{"formula": "CrP2S7", "sg": "C2", "case": "absolute temperature 300 K", "xc": "r2SCAN+rVV10", "phonon frequency at which cumulative κ_lat reaches 50% of the total [cm^-1]": 45, "phonon frequency at which cumulative κ_lat reaches 90% of the total [cm^-1]": 218}